Simulation summary

Calculations on trigonal TlGeSbBr₆ (space group No. 149) with PET-OMAD-S (machine-learned potential) yield a lowest optical-branch frequency at the BZ center (negative for an imaginary mode) of 16.20 cm⁻¹. With MACE-MPA-0 (machine-learned potential), we obtain for trigonal intermetallic TiW₂CrCo₈ (space group No. 156) a lowest optical-branch frequency at the BZ center (negative for an imaginary mode) of 55.90 cm⁻¹. With HSE, we obtain for rhombohedral intermetallic Ti₂NiAl₃ (space group No. 166) a lowest optical-branch frequency at the BZ center (negative for an imaginary mode) of 119.0 cm⁻¹. With GGA-PBEsol, we obtain for tetragonal YbSbO₄ (space group No. 141) a lowest optical-branch frequency at the BZ center (negative for an imaginary mode) of 49.57 cm⁻¹. Calculations on monoclinic vanadium aluminum oxide V₂AlO₆ (space group No. 12) with SevenNet-l3i5 (machine-learned potential) (remark: doubtful: it relaxed to a cell whose proportions differ from the given one's by over 8%) yield a lowest optical-branch frequency at the BZ center (negative for an imaginary mode) of -535.7 cm⁻¹. Calculations on LiBaPb3B3N6 (space group R-3m) with PET-MAD-S 1.6 (machine-learned potential) yield a lowest optical-branch frequency at the BZ center (negative for an imaginary mode) of -192.9 cm⁻¹. Calculations on MoPtCo (space group Cmmm) with SevenNet-l3i5 (machine-learned potential) yield a lowest optical-branch frequency at the BZ center (negative for an imaginary mode) of 58.46 cm⁻¹. With MEAM (force field), we obtain for orthorhombic intermetallic Pt₅Ni₇ (space group No. 47) a lowest optical-branch frequency at the BZ center (negative for an imaginary mode) of 77.84 cm⁻¹. Calculations on trigonal Ga₂AlAs₂Sb (space group No. 156) with GAM yield a lowest optical-branch frequency at the BZ center (negative for an imaginary mode) of 31.62 cm⁻¹. Calculations on VRuGa (space group P63/mmc) with HSE yield a lowest optical-branch frequency at the BZ center (negative for an imaginary mode) of -132.3 cm⁻¹. Calculations on orthorhombic intermetallic Co₂NiRuAl₄ (space group No. 25) with GGA-PBEsol yield a lowest optical-branch frequency at the BZ center (negative for an imaginary mode) of 133.9 cm⁻¹. Calculations on trigonal Ba₃SSe₂ (space group No. 164) with DFT-LDA yield a lowest optical-branch frequency at the BZ center (negative for an imaginary mode) of 65.56 cm⁻¹. Calculations on cubic chromium nickel sulfide CrNi₃S₄ (space group No. 215) with GGA-PBEsol yield a lowest optical-branch frequency at the BZ center (negative for an imaginary mode) of 101.7 cm⁻¹. With r²SCAN, we obtain for tetragonal lanthanum gold silicide LaAu₂Si₂ (space group No. 129) a lowest optical-branch frequency at the BZ center (negative for an imaginary mode) of 48.81 cm⁻¹. With vdW-DF2, we obtain for monoclinic carbon tetrafluoride (space group No. 15) (external pressure of 4 GPa) a lowest optical-branch frequency at the BZ center (negative for an imaginary mode) of 76.46 cm⁻¹. With MACE-MPA-0 (machine-learned potential), we obtain for La2ZnPtO6 (space group C2/m) a lowest optical-branch frequency at the BZ center (negative for an imaginary mode) of 84.94 cm⁻¹. With rVV10, we obtain for C10H18Br2N4S2Sn (space group P-1) a lowest optical-branch frequency at the BZ center (negative for an imaginary mode) of 34.77 cm⁻¹. Calculations on α-manganese sulfate with r²SCAN (remark: doubtful) yield a lowest optical-branch frequency at the BZ center (negative for an imaginary mode) of 100.1 cm⁻¹. With r²SCAN, we obtain for orthorhombic intermetallic Pd₂AlPb₃ (space group No. 42) a lowest optical-branch frequency at the BZ center (negative for an imaginary mode) of 36.20 cm⁻¹. With PET-MAD-S 1.6 (machine-learned potential), we obtain for rhombohedral Hf₃VC₃N (space group No. 160) a lowest optical-branch frequency at the BZ center (negative for an imaginary mode) of 86.93 cm⁻¹. Calculations on monoclinic intermetallic Ni₇AuAl₄ (space group No. 6) with EAM (force field) yield a lowest optical-branch frequency at the BZ center (negative for an imaginary mode) of 53.64 cm⁻¹. Calculations on rhombohedral Sc₄PtZnAlGa (space group No. 160) with PET-OMat-S (machine-learned potential) yield a lowest optical-branch frequency at the BZ center (negative for an imaginary mode) of 30.05 cm⁻¹. With MACE-MPA-0 (machine-learned potential), we obtain for tetragonal intermetallic V₈Re (space group No. 139) a lowest optical-branch frequency at the BZ center (negative for an imaginary mode) of 126.2 cm⁻¹. Calculations on monoclinic Zn₃AsCl₃ (space group No. 6) with GGA-PBEsol yield a lowest optical-branch frequency at the BZ center (negative for an imaginary mode) of 48.86 cm⁻¹.